Computed values

GeReO<sub>4</sub> (P2<sub>1</sub>/c, No. 14)
functional: HSE06 hybrid DFT
formation energy from the elements: -1.51 eV/atom

HgAs<sub>4</sub> (P2<sub>1</sub>/c, No. 14)
functional: r2SCAN+rVV10
formation energy from the elements: 0.05 eV/atom

Ru<sub>3</sub>Au<sub>5</sub> (P4/mmm, No. 123)
functional: r2SCAN meta-GGA
formation energy from the elements: 0.34 eV/atom

Ga<sub>3</sub>AlO<sub>3</sub> (P-3, No. 147)
functional: r2SCAN meta-GGA
formation energy from the elements: -1.57 eV/atom